DFT results

| Compound | Symmetry | System | experiment | Functional | Remark | Result |
|---|---|---|---|---|---|---|
| orthorhombic Li1 O4 Si1 V1 | Cmcm, no. 63 | - | - | r²SCAN+U | - | bulk modulus 158 GPa |
| orthorhombic Ba1 Hf4 N6 | Cmcm, no. 63 | element: N, site: N4 | - | the Bethe-Salpeter equation for an X-ray absorption spectrum (on r²SCAN's bands) | at one of N's 4 sites | cross-section at the first peak of the N K edge by the Bethe-Salpeter equation 1.44 Mb |
| elpasolite K2NaScF6 | Fm-3m | - | - | r2SCAN meta-GGA | - | formation energy -3.6 eV per atom |
| tetragonal Bi1 N1 Sr4 Te1 | I4mm, no. 107 | - | - | r²SCAN+rVV10 | - | volume 31 Å³ per atom |
| Sr7Tl3N2 | Cmmm | - | - | r2SCAN meta-GGA | - | largest atomic moment 0.26 μB; magnetisation 0.00 T; size of the spin polarisation at Fermi level 0.00 %; lead of parallel spins over the best other order -19 meV per magnetic atom |
| tetragonal Cu3 In1 Te4 | P-4m2, no. 115 | - | - | Boltzmann equation in r²SCAN+rVV10 | - | share of the lattice thermal conductivity that is tunnelling between modes at 300 K by the Boltzmann equation in r2SCAN 1.08 %; mean width of the phonons, as a share of their frequency, in r2SCAN with dispersion forces at 300 K 1.4 % |
| orthorhombic Rh2 V1 | Cmcm, no. 63 | - | - | r2SCAN meta-GGA | - | volume 14 Å³ per atom |
| monoclinic As2 Ca1 Ga2 | P2/m, no. 10 | - | - | HSE06 hybrid DFT | - | calculated least direct gap 1.04 eV |
| CuMg2InSe4 | I-42m | - | - | r²SCAN+rVV10 | - | formation energy -1.0 eV per atom |
| Ba2OTe | P4/nmm | - | - | G₀W₀@r²SCAN (with r²SCAN's spin-orbit coupling added) | - | calculated least direct gap by G0W0 with spin-orbit coupling 1.93 eV; calculated excess of the least direct gap over the band gap by G0W0 with spin-orbit coupling 0.09 eV |
| orthorhombic Cu1 In1 S1 Te1 | I2_12_12_1, no. 24 | - | - | r²SCAN+rVV10 | - | formation energy -0.4 eV per atom |
| tetragonal Be4 S1 Te3 | P-4m2, no. 115 | - | - | r²SCAN+rVV10 | - | shear modulus 47 GPa; Young's modulus 115 GPa |
| monoclinic Al4 O15 Sr6 Y2 | C2, no. 5 | - | - | r2SCAN meta-GGA | - | bulk modulus 103 GPa |
| orthorhombic Cd1 Ge1 In2 N4 | Pmn2_1, no. 31 | - | - | HSE06 hybrid DFT | - | calculated least direct gap 1.42 eV |
| kyanite (Al2SiO5) | - | - | band gap = 9.4 eV (kyanite, 300 K, normal-incidence specular reflectance) | HSE06 hybrid DFT | - | calculated least direct gap 7.89 eV |
| orthorhombic As3 Ga5 S3 | Pmm2, no. 25 | - | - | DD-RSH-CAM with spin-orbit coupling | - | calculated excess of the least direct gap over the band gap by DD-RSH-CAM 0.00 eV |